Computed values

Within RPBE//rev-vdW-DF2, CHCCHCH(O)CC(a) → CHCCHCHO(a) + C2(a) on the rhodium (100) surface (remark: not checked against measurements) is found to have a ΔE_rxn (species adsorbed separately) of 0.09 eV.

Within optB88-vdW//rev-vdW-DF2, the reaction SiH2I2* → SiHI2* + H* on Ru/Si-terminated CsCl-type RuSi(110) precovered with 3.1 PF3 per nm² (0.97 nm² cell) (remark: not checked against measurements; it may split as it lands) is found to have a ΔE_rxn (species adsorbed separately) of -0.96 eV.

the reaction AlH2(N(CH3)2)* → AlH2* + N(CH3)2* on Al/Cu-terminated η2-CuAl(001) (axes b < c < a) was studied in optB88-vdW//rev-vdW-DF2 (remark: this method puts whole depositions too far uphill), where its ΔE_rxn (species adsorbed separately) equals 0.45 eV.

Within r2SCAN+rVV10, the etch step *TaF3 + *F → TaF4(g) (the Ta is an adatom, and takes F from the terrace) on Ta(110) with a terrace F coverage of 3.3 nm⁻² (1.23 nm² surface cell) (remark: not checked against measurements; the initial surface has a lower form; the open-shell product is less sure) is found to have a ΔE to the separated products of 3.79 eV.